First-principles data

Zr2In (C2/m) was studied in r²SCAN, where its mean Bader basin volume (Zr) equals 20.2 Å³ and its mean Bader basin volume (In) equals 27.0 Å³.
Within r²SCAN, Au3Zn4 (Immm) is found to have a bulk modulus of 123 GPa.
Within r2SCAN+rVV10, Ba2MnS3 (Cmcm) is found to have a mean Bader charge (Ba) of 1.47 e, a mean Bader charge (Mn) of 1.09 e and a mean Bader charge (S) of -1.34 e.
Within r²SCAN, Y2FeIr4P3 (P-4m2) is found to have a mean Bader charge (Y) of 1.81 e, a mean Bader charge (Fe) of 0.52 e, a mean Bader charge (Ir) of -0.84 e and a mean Bader charge (P) of -0.26 e.
Within r2SCAN+rVV10, PdCrSe4 (C2/m) is found to have a mean Bader basin volume (Pd) of 15.5 Å³, a mean Bader basin volume (Cr) of 10.4 Å³ and a mean Bader basin volume (Se) of 24.0 Å³.
Tl2BrCl (P4/mmm) was studied in r2SCAN+rVV10, where its energy of formation equals -1.0 eV/atom.
Within r²SCAN, LaCuAg (C2/m) is found to have a shear modulus of 17.2 GPa, a Young's modulus of 47.7 GPa, a Poisson ratio of 0.38, a density of 7.80 g/cm³, a hydrostatic bulk modulus of 65.9 GPa and a universal anisotropy index of 2.4.
NdBe13 (Fm-3c) was studied in r²SCAN, where its states at the Fermi level equals 0.18 per eV per atom.